r2SCAN+rVV10 run on SiO2-B2O3-Na2O glass (25.7 mol% B2O3 and 21.3 mol% Na2O, balance SiO2) (remark: a learned potential made the glass) finished: mean nearest-neighbour bond distance = 1.831 angstrom, E_form = -2.64 eV atom⁻¹
r2SCAN+rVV10 run on SiO2-K2O-Al2O3-B2O3 glass (13.2 mol% K2O, 6.3 mol% Al2O3 and 6.3 mol% B2O3, balance SiO2) (remark: a learned potential made the glass) finished: mean nearest-neighbour bond distance = 2.052 angstrom, E_form = -2.88 eV atom⁻¹
r2SCAN+rVV10 run on SiO2-K2O-B2O3-Na2O glass (20 mol% K2O, 8.7 mol% B2O3 and 4.7 mol% Na2O, balance SiO2) (remark: a learned potential made the glass) finished: mean nearest-neighbour bond distance = 2.179 angstrom, E_form = -2.73 eV atom⁻¹